Computed values

Compound, Space group, Functional, Total magnetic moment per atom [μ_B/atom]
δ-GaSe, P63mc, r2SCAN+rVV10, 0.00